First-principles data

Task: estimate the RPBE//rev-vdW-DF2 result for Mo(CH3NCH2)(N(CH3)2)3 adsorbed on Mo(110) (remark: the same calculation in rev-vdW-DF2 missed its lab check).
Answer: formation energy w.r.t. Mo(s) + CH4(g) + NH3(g) + H2(g) 9.92 eV

Task: estimate the r2SCAN+rVV10 result for Ti6 cluster on Cu(100) (lowest in energy among the heaped or upright isomers).
Answer: r_min(Ti-Ti) within the cluster 2.52 angstrom, shortest distance to a surface Cu atom 2.48 angstrom, Σq_Bader over the cluster atoms 3.21 e, net Hirshfeld spin moment of the cluster 2.6 μB and energy to detach the cluster from the support with its shape held frozen (positive if bound) 13.08 eV

Task: estimate the ωB97M-V//ωB97X-D3(BJ) result for the gas-phase fragmentation of AlHFCl⁺ to H⁺ and neutral AlFCl (remark: not checked against measurements).
Answer: 0 K dissociation energy 5.64 eV

Q: What does RPBE on rescaled r2SCAN geometries give for a freestanding 0.67 nm thick membrane with (010) surface orientation, made of NiSi [Pnma, #62] (4-atomic-layer slab, ordered N adsorption on the top side at a coverage of 3.5 × 10¹⁴ atoms/cm², conduction along [100] at 300 K) (remark: not checked against measurements)?
A: The G_ball/W (ΔE_F = -0.2 eV) is 3.55 G₀/nm, the G_ball/W (ΔE_F = -0.1 eV) is 3.35 G₀/nm, the G_ball/W (ΔE_F = +0.1 eV) is 3.72 G₀/nm and the G_ball/W (ΔE_F = +0.2 eV) is 3.30 G₀/nm.

Task: estimate the harmonic transition-state theory on r2SCAN+rVV10//rev-vdW-DF2 result for the elementary step CH2CO* + * → CH2C* + O* on Ni(111) (remark: the same calculation in rev-vdW-DF2 missed its lab check on barriers).
Answer: log10 of the forward rate coefficient in s⁻¹ at 200 °C 1.6, log10 of the forward rate coefficient in s⁻¹ at 300 °C 3.6, log10 of the forward rate coefficient in s⁻¹ at 400 °C 4.9, log10 of the reverse rate constant in s⁻¹ at 300 °C, per site at unit coverages -0.2 and reactive sticking coefficient at 300 °C (log10) -0.2

Q: What does harmonic transition-state theory on RPBE//rev-vdW-DF2 give for Al(C2H5)I(ads) → AlI(ads) + C2H5(ads) on Al3Ta(110) with Al termination (remark: the saddle has no imaginary mode on a rigid slab)?
A: The log10 of the forward rate coefficient in s⁻¹ at 200 °C is 4.1, the log10 of the forward rate coefficient in s⁻¹ at 300 °C is 5.5 and the log10 of the forward rate coefficient in s⁻¹ at 400 °C is 6.5.

Q: What does LDA give for a bilayer of α-In2Se3-type In2S3 (fourfold side up) on α-In2Se3-type In2S3 (fourfold side down) sliding from AbBcA BaCcB to AbBcA CbAaC stacking (sites labeled bottom to top, uppercase for anions and lowercase for cations) (remark: not checked against measurements; a layer's own planes slip at some shifts, so it may keep its form only by symmetry)?
A: The shear domain-wall energy per unit length in the FK model is 0.752 eV/nm, the FK-model line energy of a tensile stacking boundary is 1.375 eV/nm and the tensile soliton width (Frenkel-Kontorova model) is 5.93 nm.

Task: estimate the DD-PBE0 on HSE06 geometries result for C on Si's site next to interstitial F in diamond cubic Si [Fd-3m] (charge 0, spin 1/2, about Cs symmetry, nucleus: Si with 4 Si at 2.35 to 2.41 Å, 4.17 Å from the atom with the most spin, mean of 2 alike) (remark: this charge is never the stable one; probably depends on the cell's size).
Answer: net spin within the atom's Voronoi cell 0.005 electrons

Task: estimate the r2SCAN with HSE06 band edges result for interstitial Fe in ScAl7N8 [Cm] (an ordered alloy, in the growth that favours it most, with chemical potentials relative to the elements of 0 eV for Fe) (remark: a lower state may be missing; not checked against measurements).
Answer: defect formation energy with E_F halfway between the VBM and CBM 4.62 eV

Task: estimate the PBE0-D3(BJ) result for the gas-phase reaction In(NCO)3 → In(NCO)2 + NCO (remark: not checked against measurements).
Answer: bond-breaking enthalpy at 298 K 334.1 kJ mol⁻¹ and ΔS of reaction at T = 298 K and p = 1 bar 164 J/(mol K)

Task: estimate the PBEsol ΔSCF on r2SCAN+rVV10 geometries result for a C atom (in C2H4; bonded to 2 H and C, and to Si of the surface) of reacted C2H4 (turned into C3H7 (with CH3 from the slab, on Si)) on SiO2 (amorphous, Si-CH3 coverage 4.1 nm⁻²) (surface coverage 0.69 nm⁻²) (remark: not checked against measurements; one small patch, and a learned potential made the glass; other products may be lower).
Answer: C 1s core-level shift (CLS) from the line of C with bonds to 2 H and to C in gas-phase C2H4 -1.52 eV

Q: What does scalar-relativistic ωB97M-V give for the Ru–Cs pair (neutral atoms, isolated) (state: lowest found, energy reference: free atoms) (remark: not checked against measurements)?
A: The energy relative to the separated atoms at R = 0.8 Å is 668.4 eV, the energy relative to the separated atoms at R = 0.9 Å is 425.3 eV, the energy relative to the separated atoms at R = 1 Å is 273.6 eV, the energy relative to the separated atoms at R = 1.1 Å is 175.0 eV, the energy relative to the separated atoms at R = 1.2 Å is 112.6 eV and the energy relative to the separated atoms at R = 1.3 Å is 72.78 eV.

Q: What does PBEsol on r2SCAN geometries give for interstitial Cu at the I1 stacking fault on (0001) in GaN [P63mc] (charge +1) (remark: not checked against measurements)?
A: The minimum segregation energy over sites in the planar fault, for the side of the polar fault on which the defect has the lower energy, negative if bound to the fault is -0.084 eV.

Q: What does r2SCAN give for a Ga atom (bonded to 5 O; 3.76 Å from the defect) at an O vacancy holding two H (charge 0; as two H on metals; the missing O was bonded to 2 In and 1 Ga; nearest metals Ga at 1.9 Å, In at 2.0 Å, In at 2.5 Å, Zn at 3.1 Å and Ga at 3.4 Å) in InGaZnO4 (amorphous, quench rate = 3 K/ps) (remark: not checked against measurements; a learned potential made the glass; with the core hole its sign may differ)?
A: The ΔE_B(Ga 1s, initial state) with respect to the pristine-film Ga average is 0.26 eV and the Ga 1s binding energy shift without final-state effects, relative to the same atom in the absence of the defect is -0.07 eV.

Q: What does RPBE//rev-vdW-DF2 give for the reaction Cu(CH3)* → Cu* + CH3* on Al-terminated θ-CuAl2(001) (remark: this method puts whole depositions too far uphill; the surface itself rearranges)?
A: The ΔE_rxn (species adsorbed separately) is -0.04 eV.

Task: estimate the rev-vdW-DF2//r2SCAN+rVV10 result for the etch step SF6(g) → F (on 1 Zr) + F (on 2 Zr) + SF4 (on 1 Zr), where the SF4 is held only through its F, with no bond from its S to the surface (SF6 breaking its S-F bond) on clean monoclinic ZrO2(-111) surface (1.33 nm² surface cell) (remark: not checked against measurements).
Answer: energy of adsorption before the reaction step (negative if bound) -0.28 eV

Q: What does RPBE on r2SCAN+rVV10 geometries give for one W atom on a free-standing 1H-MoS2 sheet missing one complete MoS_6 trigonal prism (remark: the same calculation in r2SCAN+rVV10 missed its lab check; includes a lasting relaxation of the sheet; the empty opening is metastable)?
A: The transition-state energy for penetration relative to the free atom is -7.55 eV and the saddle-point energy for permeation through the sheet, relative to an adatom on the pristine sheet is -6.25 eV.

Task: estimate the B2GP-PLYP-D3(BJ)//ωB97X-D3(BJ) result for Cl⁻ production by DEA to gas-phase PFCl with PF as the neutral fragment (remark: not checked against measurements).
Answer: thermochemical reaction threshold ΔE(0 K) -0.09 eV

Task: estimate the transition-state theory on ωB97M-V//r2SCAN+rVV10 result for the reaction N-H* + Hf(NO3)4 → N-Hf(NO3)3* + HNO3 on amorphous Si3N4 with 4.3 NH2 and 4.3 NH per nm² (1.16 nm² cell, gas at 10 Pa) (remark: r2SCAN+rVV10 missed its lab check on sticking probabilities; crowded by its periodic images; its edge-sharing tetrahedra may be unusually reactive; one patch of a glass that a learned potential made; the slab has a lower form).
Answer: Arrhenius activation energy referenced to the adsorbed state at 250 °C 1.12 eV, log10[k(250 °C)/s⁻¹] for the adsorbed precursor state reacting 1.4, decadic logarithm of the reverse reaction rate constant, k in s⁻¹, at 250 °C 11.2 and log10 of the probability of reaction per gas-surface collision at 250 °C -0.6

Q: What does r2SCAN give for silicon-on-molybdenum-site plus molybdenum monovacancy pair in Mo5Si3 [I4/mcm, #140] (remark: not checked against measurements)?
A: The pressure derivative of the migration enthalpy, ∂H_m/∂p, for hops along c is 0.6 Å3, the attempt frequency ν* along the c axis (Vineyard) is 14 THz and the modulus of the saddle-point imaginary phonon frequency for c-axis migration is 2.6 THz.

Task: estimate the HSE06 result for C replacing O in the TiN(001)/m-ZrO2(010)/TiN(001) MIM stack (3.1 Å from the electrode's outer plane at interface 1, in the monoclinic ZrO2, at a site bonded to 1 Ti + 2 Zr, 9.2×10¹³ per cm²) (remark: one site in one model; the defect moves or rebonds away from this site).
Answer: change in the electrode's Bader electron count caused by the defect -0.61 and Bader charge on C -1.85 e

Q: What does HSE06 give for a defect pair of interstitial H and interstitial H (H_{i}–H_{i}) in diamond-cubic Ge (Cs-symmetric defect with net charge 0, using measured cell parameters) (remark: the cell may be too small)?
A: The d(H–H) at the defect (64-site cell, 1 k-point) is 0.758 angstrom.

Task: estimate the PBEsol ΔSCF on HSE06 geometries result for a Ga atom (bonded to 4 N at 1.84 to 1.97 Å; 1.8 Å from the defect's centre; 1.5 Å into the GaN from the interface at the N face (000-1) of GaN) at an N dangling bond (backed by three Ga) (charge -1; 1.0 Å into the GaN from the interface at the N face (000-1) of GaN) in a stack of SiO2 on the polar faces of GaN (remark: atoms' shifts narrowly missed their lab check; one small model of the interface).
Answer: Ga 2p CLS vs. the same atom with the defect absent -0.97 eV, contribution of initial-state effects to the gallium 2p XPS shift compared with the same atom without the defect -0.93 eV and core-hole screening contribution to the Ga 2p shift with respect to the same atom in the absence of the defect -0.04 eV

Task: estimate the scalar-relativistic Hartree-Fock result for an isolated pair of neutral Sr and Ba atoms (lowest electronic state found, relative to the separate atoms) (remark: not checked against measurements).
Answer: energy relative to the separated atoms at R = 2.4 Å 4.692 eV, energy relative to the separated atoms at R = 2.6 Å 3.003 eV, energy relative to the separated atoms at R = 2.8 Å 2.026 eV, energy relative to the separated atoms at R = 3 Å 1.431 eV, energy relative to the separated atoms at R = 3.25 Å 0.962 eV and energy relative to the separated atoms at R = 3.5 Å 0.514 eV